DFT results

The reaction CaH* + F* + SiH4(g) → CaH2* + SiH3F(g) at a top Ca atom (originally bonded to 7 F) on CaF2(111) slab (lateral cell area of 1.52 nm²) was studied in r²SCAN+rVV10 (remark: not checked against measurements), where its reaction energy of ligand uptake equals 1.39 eV.
The reaction Ga* + NMe3(g) → Ga(NMe3)* at a top Ga atom (originally bonded to 5 F) on GaF3(01-12) at its fivefold site (lateral cell area of 2.01 nm²) was studied in ωB97M-V//r²SCAN+rVV10 (remark: not checked against measurements), where its reaction energy of ligand uptake equals -2.07 eV.
The reaction AlBr2* + F* + HBr(g) → AlBr3* + HF(g) at a top Al atom (originally bonded to 5 F) on alpha-AlF3(11-20) (lateral cell area of 1.39 nm²) was studied in rev-vdW-DF2//r²SCAN+rVV10 (remark: not checked against measurements; a state may be metastable), where its reaction energy of ligand uptake equals 0.63 eV.
The reaction Cu* + Cl* + CH3SH(g) → Cu(SCH3)* + HCl(g) at a top Cu atom (originally bonded to 4 Cl) on CuCl2(001) (1.67 nm² cell) was studied in rev-vdW-DF2//r²SCAN+rVV10 (remark: not checked against measurements; a lower magnetic state may exist; its electronic state is in doubt), where its reaction energy of ligand uptake equals -0.41 eV.
The reaction Hf* + F* + Hhfac(g) → Hf(hfac)* + HF(g) at a top Hf atom (originally bonded to 6 F; already out on the surface, 6.3 Å from its lattice site) on fluorinated monoclinic HfO2(-111) surface at a F coverage of 18.3 nm⁻² (after surface restructuring, in a cell of 1.31 nm²) was studied in r²SCAN+rVV10 (remark: not checked against measurements; the surface has many rebuilt forms, and lower ones may exist; the surface is metastable, as it has a lower form), where its reaction energy of ligand uptake equals -0.51 eV.
The reaction In(NMe3)* + NMe3(g) → In(NMe3)2* at a top In atom (originally bonded to 6 F) on InF3(01-12) (1.17 nm² cell) was studied in RPBE//r²SCAN+rVV10 (remark: not checked against measurements; a state may be metastable), where its reaction energy of ligand uptake equals 1.04 eV.
The reaction La* + N2H4(g) → La(N2H4)* at a top La atom (originally bonded to 8 Cl) on LaCl3(10-10) slab (lateral cell area of 1.96 nm²) was studied in ωB97M-V//r²SCAN+rVV10 (remark: not checked against measurements), where its reaction energy of ligand uptake equals -1.26 eV.
Within ωB97M-V//r²SCAN+rVV10, the reaction Hf(C2H5)* + F* + C2H6(g) → Hf(C2H5)2* + HF(g) at a top Hf atom (originally bonded to 6 F) on HfF4(-111) slab (lateral cell area of 1.78 nm²) (remark: not checked against measurements) is found to have a reaction energy of ligand uptake of 2.39 eV.
The reaction Ni* + F* + SiI4(g) → NiI* + SiFI3(g) at a top Ni atom (originally bonded to 5 F) on NiF2(110) slab (lateral cell area of 1.20 nm²) was studied in ωB97M-V//r²SCAN+rVV10 (remark: not checked against measurements), where its reaction energy of ligand uptake equals -0.99 eV.
The reaction Mg* + NMe3(g) → Mg(NMe3)* at a top Mg atom (originally bonded to 5 F) on MgF2(110) slab (lateral cell area of 1.58 nm²) was studied in r²SCAN+rVV10 (remark: not checked against measurements), where its reaction energy of ligand uptake equals -1.42 eV.
The reaction GaH* + Cl* + H2(g) → GaH2* + HCl(g) at a top Ga atom (originally bonded to 3 N and 2 Cl) on 3/4-ML Cl-covered GaN(0001) (ML = one Cl per top Ga) (lateral cell area of 1.05 nm²) was studied in RPBE//r²SCAN+rVV10 (remark: not checked against measurements; a state may be metastable; the polar slab has an unscreened field), where its reaction energy of ligand uptake equals 2.99 eV.
Within HSE06-D3(BJ)//r²SCAN+rVV10, the reaction Sc(CF3COO)2* + F* + CF3COOH(g) → Sc(CF3COO)3* + HF(g) at a top Sc atom (originally bonded to 5 F) on ScF3(100) at its fivefold site (lateral cell area of 1.62 nm²) (remark: not checked against measurements; a state may be metastable; includes a rearrangement of the surface) is found to have a reaction energy of ligand uptake of 0.14 eV.
The reaction Hf* + Cl* + H2O(g) → Hf(OH)* + HCl(g) at a top Hf atom (originally bonded to 4 O and 3 Cl) on Cl-covered monoclinic HfO2(-111), 9.2 Cl atoms/nm² (lateral cell area of 1.31 nm²) was studied in ωB97M-V//r²SCAN+rVV10 (remark: not checked against measurements; a state may be metastable; includes the strain of a crowded layer; may include a rearrangement of the surface), where its reaction energy of ligand uptake equals -1.12 eV.
The reaction Sr(OCH3)* + F* + CH3OH(g) → Sr(OCH3)2* + HF(g) at a top Sr atom (originally bonded to 7 F) on SrF2(111) slab (lateral cell area of 1.29 nm²) was studied in r²SCAN+rVV10 (remark: not checked against measurements), where its reaction energy of ligand uptake equals 0.87 eV.
Within RPBE//r²SCAN+rVV10, the reaction Hf* + F* + Ga(NMe2)3(g) → Hf(NMe2)* + GaF(NMe2)2(g) at a top Hf atom (originally bonded to 6 F) on HfF4(-111) (1.78 nm² cell) (remark: not checked against measurements) is found to have a reaction energy of ligand uptake of 0.29 eV.
The reaction Sn* + F* + Hacnac(g) → Sn(acnac)* + HF(g) (acnac = 4-iminopent-2-en-2-olate) at a top Sn atom (originally bonded to 5 O and 1 F) on fluorine-terminated rutile SnO2(110) at 9.3 F nm⁻² (lateral cell area of 1.29 nm²) was studied in RPBE//r²SCAN+rVV10 (remark: not checked against measurements; a state may be metastable; sensitive to the slab's thickness), where its reaction energy of ligand uptake equals 1.19 eV.
Within RPBE//r²SCAN+rVV10, the reaction Pb* + F* + HNMe2(g) → Pb(NMe2)* + HF(g) at a top Pb atom (originally bonded to 7 F) on β-PbF2(111) surface (lateral cell area of 1.35 nm²) (remark: not checked against measurements; may include a rearrangement of the surface) is found to have a reaction energy of ligand uptake of 2.34 eV.
Within RPBE//r²SCAN+rVV10, the reaction Zr(NMe2)3* + F* + Ga(NMe2)3(g) → Zr(NMe2)4* + GaF(NMe2)2(g) at a top Zr atom (originally bonded to 6 F) on amorphous ZrF4 model (lateral cell area of 1.39 nm²) (remark: not checked against measurements; a state may be metastable; one site of one small amorphous model) is found to have a reaction energy of ligand uptake of 1.04 eV.
The reaction Mn* + Cl* + NH3(g) → Mn(NH2)* + HCl(g) at a top Mn atom (originally bonded to 5 Cl) on MnCl2(10-14) (1.58 nm² cell) was studied in ωB97M-V//r²SCAN+rVV10 (remark: not checked against measurements), where its reaction energy of ligand uptake equals 0.97 eV.
Within rev-vdW-DF2//r²SCAN+rVV10, the reaction Al(CH3COO)2* + F* + CH3COOH(g) → Al(CH3COO)3* + HF(g) at a top Al atom (originally bonded to 3 F and 3 O) on (0001) surface of fluorinated α-Al2O3, 10.2 F atoms/nm² (after surface restructuring, in a cell of 1.37 nm²) (remark: not checked against measurements; the surface has many rebuilt forms, and lower ones may exist) is found to have a reaction energy of ligand uptake of 0.20 eV.